OH-terminated amorphous SiO2 (4.1 OH nm⁻²), reaction O-H* + Ru(tmm)(CO)3 → O-Ru(CO)3(tmm·H)* (Ru(tmm)(CO)3 = tricarbonyl(trimethylenemethane)ruthenium) at a full inhibitor layer of CF3COOH (bound by CF3COOH + OH* → C2O2F3* + H2O; 3.4 per nm²), 1.45 nm² of surface per supercell by HSE06-D3(BJ)//r2SCAN+rVV10 (remark: not checked against measurements; one patch of a glass that a learned potential made; the slab has a lower form) → reaction energy (from the separated reactants to the adsorbed products) 1.25 eV
clean (110) surface of molybdenum, inhibitor layer of phenylphosphonic acid (bound by PhPO3H2 → PC6H6O3* + ½ H2), 1.54 nm² of surface per supercell by rev-vdW-DF2//r2SCAN+rVV10 (remark: r2SCAN+rVV10 missed its lab check on layers' densities and losses) → saturation coverage (until sites run out or further molecules gain over 2.0 eV less than the first) 2.0 molecules per nm²
the 180° domain wall on (10-10) in wurtzite Al0.917B0.083N, the zigzag inversion boundary IDB*, one random arrangement of 216 sites by r2SCAN+rVV10 (remark: not checked against measurements) → wall energy 244 mJ/m², mean barrier for the wall to move one step, held flat 513 mJ/m²
amorphous-phase InGaZnO4, O atom (of a hydroxyl; neighbours In at 2.09 Å (which has 5 O), Zn at 2.09 Å (4 O), In at 2.27 Å (6 O); H at 1.001 Å; 1.0 Å from the defect) at interstitial H (charge +1; as a hydroxyl; nearest metals In at 2.4 Å, In at 2.7 Å, Zn at 2.8 Å, Ga at 2.8 Å and In at 2.9 Å) by r2SCAN ΔSCF (remark: a learned potential made the glass; without the cell's charged background, about 0.2 eV higher per unit of positive charge) → core-level O 1s binding-energy shift (relative to its element's mean in the defect-free film) 1.44 eV
Ta_6 on TiN(111) whose next N layer is fully replaced by O, lowest-energy geometry found, no chemical reaction with the support by r2SCAN+rVV10 (remark: this method missed its lab check; a much lower form may have been missed; a larger cell may hold a lower, longer shape; rests on an intact structure that is metastable against reacting with the surface; an idealized termination) → energy to split into adsorbed clusters of 4 and 2 atoms 3.73 eV
LuAgSn in P-62m, r2SCAN structure by r2SCAN with spin–orbit coupling → mean Fermi velocity 4.79 ×10⁵ m/s
monoclinic (P21/c) ZrO2 with Se on 6.25% of the anion sites, stress-free, Zr32O60Se4 cell by PBEsol (remark: not checked against measurements) → mean optical permittivity 6.20
Mo substituting for Si at the (011) twin boundary in C54 TiSi2, 3.53 solute atoms per nm², with a the shortest axis and c the longest by r2SCAN → shortest Mo-Si distance 2.46 Å, shortest Mo-Ti distance 2.55 Å, Bader charge of the Mo solute -0.19 e, expansion normal to the boundary, relative to the clean one 0.14 Å
amorphous Si3N4 slab terminated by NH2 (4.3 nm⁻²) and NH (4.3 nm⁻²), C atom (bonded to 3 H and In; one of 3 alike) of intact adsorbed InMe3, surface coverage 0.86 nm⁻² by r2SCAN ΔSCF on r2SCAN+rVV10 geometries (remark: its lab check passed, but had no case like this; one small patch, and a learned potential made the glass; the surface is metastable, as it has a lower form; at best metastable, as a reacted form is lower) → core-level C 1s binding energy (from the vacuum level of the adsorbate-free surface, calibrated to one measured line) 287.34 eV
ligand-transfer intermediate in the gas-phase reaction NbBr5 + Al(C2H5)3 → Nb(C2H5)Br4 + Al(C2H5)2Br, singlet state, old and new bonds both present by ωB97X-D3(BJ) → entropy at 298 K and 1 bar relative to the separated reactants -210.7 J/(mol K), Nb-H distance (additional bond between the two reactants) 2.16 Å, Nb-H Mayer bond order (additional bond between the two reactants) 0.16, total Hirshfeld charge on the first reactant's atoms 0.09 e
elementary step HCHO* + * → CH2* + O* on Rh(111) by RPBE//rev-vdW-DF2 (remark: not checked against measurements) → reaction energy (each species adsorbed separately) -0.23 eV
solid SnF4 in I4/mmm, etch reaction SnF4(s) + 4 CH4(g) → Sn(CH3)4(g) + 4 HF(g) by r2SCAN+rVV10 → overall reaction energy per atom removed 5.47 eV
Y-substituted wurtzite Zn0.67Mg0.33O (cation-site fraction 12.5%) with compensating cation vacancies (cation-site fraction 6.25%), fully relaxed, single Zn23Mg16Y6O48 SQS by LDA (remark: not checked against measurements) → static permittivity perpendicular to c (at fixed strain) 8.65, static permittivity along c (at fixed strain) 11.53
reaction Al(Me-amd)(CH3)2* → Al(Me-amd)(CH3)* + CH3* on Co(0001), Me-amd: N,N'-dimethylacetamidinate by RPBE//rev-vdW-DF2 (remark: an earlier saddle may be higher; only an estimate, as no saddle converged) → energy of the transition state relative to the gas-phase reactant 1.46 eV
initially clean Ge(100)-p(2×2) with buckled dimers after adsorption of 7.8 H atoms per nm², reaction H(g) → H(surface), periodic surface cell, 1.28 nm² in area by rev-vdW-DF2//r2SCAN+rVV10 (remark: r2SCAN+rVV10 missed its lab check on metals; a rebuilt layer, which a real surface needn't reach) → mean reaction energy (from zero up to this coverage) -2.78 eV
In-Ga-Zn oxide (amorphous, 1:2:1 metal atomic ratio), O atom (bonded to 2 Ga and 1 Zn; 3.27 Å from the defect) at interstitial H (charge -1; as H on metal; nearest metals Zn at 1.6 Å, In at 2.2 Å, Ga at 2.2 Å, Ga at 3.3 Å and Zn at 3.6 Å) by HSE06 on r2SCAN geometries (remark: such values missed their lab check; a learned potential made the glass; usually not the lowest form at this charge; includes a lasting rearrangement of the glass) → quadrupole coupling C_Q of ¹⁷O 4.11 MHz
a free-standing (101) film of 8 cation layers cut from polar orthorhombic (Pca21) Hf0.5Zr0.5O2, polar axis c, Hf and Zr in alternate planes, with 1 H2O taken up on each face and 1 × (H⁺ taken off on the positive face and H⁺ added on the negative face) per 37 Å² cell by r2SCAN+rVV10 (remark: not checked against measurements) → change from the bulk in the spacing between cation layers 1 and 2 (counted from the polarization's positive face) -9.3 %, change from the bulk in the spacing between cation layers 2 and 3 (counted from the polarization's positive face) 1.2 %, change from the bulk in the spacing between cation layers 3 and 4 (counted from the polarization's positive face) 0.5 %, change from the bulk in the spacing between cation layers 4 and 5 (counted from the polarization's positive face) -0.3 %, change from the bulk in the spacing between cation layers 5 and 6 (counted from the polarization's positive face) -1.0 %, change from the bulk in the spacing between cation layers 6 and 7 (counted from the polarization's positive face) 2.0 %
alpha-Al2O3 in R-3c, H on O's site, charge +1, no free-carrier scattering, 1e20 defects/cm³, averaged over directions by HSE06 (partly with r2SCAN force constants) + T-matrix and Boltzmann transport (remark: the same calculation in r2SCAN missed its lab check on dopants that give free carriers; the defect's scattering is probably a little low) → lattice thermal conductivity at 300 K (with only the defect's force-constant change) 33.3 W/(m K)
an isolated pair of neutral Sb and Tl atoms, lowest electronic state found, the interaction energy over the bare nuclei's repulsion by scalar-relativistic r2SCAN (remark: not checked against measurements; lacks spin-orbit coupling, which matters here) → screening function (1.2 Å apart) 0.00294, screening function (1.3 Å apart) 0.00205, screening function (1.4 Å apart) 0.00143, screening function (1.5 Å apart) 0.00100, screening function (1.6 Å apart) 0.000691, screening function (1.8 Å apart) 0.000315
atomic Co adsorbed on Co/Si-terminated CoSi(100) precovered with 12.8 Si per nm², slab area 1.56 × 10⁻¹⁴ cm² per cell by rev-vdW-DF2 (remark: this method missed its lab check on clean surfaces; the surface itself rearranges; the layer rearranges into a higher form than its reference, and a lower one may exist; the clean surface's cell may differ in width) → change in adsorption energy from the clean surface (positive if weaker) -1.37 eV
the gas-phase dissociative electron attachment e⁻ + TaCl(OH) → Ta(OH)⁻ + Cl by B2GP-PLYP-D3(BJ)//ωB97X-D3(BJ) (remark: not checked against measurements; a ground state's spin is unsure) → thermochemical threshold energy at 0 K 4.81 eV
GaAl7N8 in Cm, Mg on Al's site, an ordered alloy, on the 2a site with 4 N neighbours at a mean 1.90 Å by HSE06 (remark: the host's gap may be too narrow; not checked against measurements) → transition level above valence band (0/-1) 0.61 eV, transition level below conduction band (0/-1) 4.62 eV
Au ad-cluster of 6 atoms on a freestanding MoS2 sheet one layer thick, lacking one in 16 of its top S atoms, unreacted with the surface by PBEsol (remark: the same calculation in r2SCAN+rVV10 missed its lab check; only one of the forms has an atom in the vacancy; the flat form isn't level) → energy of the heaped or upright form less the flat-lying form -1.50 eV
a-Si2N2O (NH2: 1.7 nm⁻², OH: 3.4 nm⁻², NH: 3.4 nm⁻²), reaction PH2(tBu) → C4H10P* + H* (by P-H scission, with the H going to the surface's N or O, opening one of the surface's Si-N bonds; PH2(tBu) = (tert-butyl)phosphine), 1.18 nm² of surface per supercell by HSE06-D3(BJ)//r2SCAN+rVV10 (remark: r2SCAN+rVV10 missed its lab check on barriers; its edge-sharing tetrahedra may be unusually reactive; one patch of a glass that a learned potential made; the slab has a lower form) → activation barrier (from the adsorbed state) 1.75 eV, transition-state energy (relative to the separated reactants) 1.11 eV
clean Si(001)-2×1, reaction PH3(g) → PH2* + H* (dissociative adsorption) at the two atoms of one dimer (bare Si and bare Si), 2.36 nm² cell by HSE06-D3(BJ)//r2SCAN+rVV10 (remark: not checked against measurements) → adsorption energy before reaction (negative if bound) -1.42 eV, reaction energy (from the separated reactants to the product) -2.42 eV
isolated neutral Ti–Zn atom pair, head-on impact, CM-frame energies, lowest electronic state obtained by scalar-relativistic ωB97M-V (remark: not checked against measurements) → distance of closest approach (at 1 eV) 2.184 Å, distance of closest approach (at 3 eV) 1.890 Å, distance of closest approach (at 10 eV) 1.551 Å, distance of closest approach (at 30 eV) 1.253 Å, distance of closest approach (at 100 eV) 0.967 Å, distance of closest approach (at 300 eV) 0.728 Å
monoclinic HfO2(-111) hydroxylated to 2.3 bridged and 2.3 terminal OH groups/nm², C atom (bonded to 3 H and Al) of intact adsorbed AlMe3, surface coverage 0.76 nm⁻² by PBEsol ΔSCF on r2SCAN+rVV10 geometries (remark: its lab check passed, but had no case like this) → core-level C 1s binding energy (from the vacuum level of the adsorbate-free surface, calibrated to one measured line) 287.84 eV
wurtzite ZnO with Na on 25% of the cation sites and Ga on 25% of the cation sites, stress-free, one quasi-random Zn24Na12Ga12O48 cell, uniform polarization reversal through the layered hexagonal structure by r2SCAN (remark: not checked against measurements) → switching barrier 58.7 meV per formula unit, energy of the reversed state relative to the start, with the dopants left in place -2.8 meV per formula unit, spontaneous polarization (half the charge switched along c) 78.0 μC/cm²
gas-phase reaction GeF4 + H2O → GeF3(OH) + HF by transition-state theory on CCSD(T)//PBE0-D3(BJ) (remark: not checked against measurements; the barrier from the reactants' complex may be much higher) → log10 of the rate per molecule in s⁻¹ under 100 Pa of the co-reactant (200 °C) -3.4, log10 of the rate per molecule in s⁻¹ under 100 Pa of the co-reactant (300 °C) -2.3, log10 of the rate per molecule in s⁻¹ under 100 Pa of the co-reactant (400 °C) -1.5
pristine AlN (10-10) facet, C atom (bonded to 2 H, O and C) of intact adsorbed EtOH, surface coverage 1.08 nm⁻² by HSE06 ΔSCF on r2SCAN+rVV10 geometries (remark: not checked against measurements; at best metastable, as a reacted form is lower) → core-level C 1s binding-energy shift (relative to C bonded to 2 H, O and C in gaseous EtOH) 0.06 eV
amorphous MoO3 surface bearing 4.1 OH groups per square nanometer, a model of the native oxide on Mo metal, reaction O-H* + Hf(OtBu)4 → O-Hf(OtBu)3* + tBuOH (Hf(OtBu)4 = tetrakis(tert-butoxo)hafnium), 1.46 nm² supercell, gas pressure 10 Pa by transition-state theory on HSE06-D3(BJ)//r2SCAN+rVV10 (remark: r2SCAN+rVV10 missed its lab check on sticking probabilities; an upper limit; no saddle was found; one patch of a glass that a learned potential made; with estimated vibrations) → log10 of the reaction probability per collision (250 °C) 0.0
gas-phase dissociative ionization e⁻ + TaMeCl4 → TaCl4⁺ + CH3 + 2 e⁻ by PBE0-D3(BJ)//ωB97X-D3(BJ) (remark: not checked against measurements) → thermochemical threshold energy at 0 K 9.45 eV